| Compound | Space group | Case | Method | DOS near E<sub>F</sub> (about ±0.2 eV) [states/eV per atom] |
|---|---|---|---|---|
| tetragonal PtNi<sub>4</sub>Al<sub>5</sub> | P4/mmm | (1 1 0) face, 4.1 Å slab | GGA-PBE | 0.708 |
| HfTiSi4 | Amm2 | (010) surface, 3.6 Å film | GGA-PBE | 1.115 |
| CaF2-type CoSi<sub>2</sub> | - | (1 1 1) face, 9.2 Å slab | LDA | 0.672 |
| fcc Rh | - | (1 1 1) face, 6.6 Å slab | vdW-DF-C09 | 1.698 |